DFT results

HfH2(101) (I4/mmm) deposited on Sc3InN(100) (Pm-3m) by r2SCAN+rVV10 -> separation work 2.15 J/m², shortest film–substrate distance 2.01 Å, ΔΦ (HfH2 relative to Sc3InN) 0.30 eV
Sc(0001) on CaF2(111) (fluorite structure) by r2SCAN+rVV10 (remark: this method failed a lab check: a work of adhesion's change between two substrates) -> ideal work of separation (W_sep) 0.77 J/m², Wad (capped at 2γ_metal) 0.77 J/m², angle of contact 119 degrees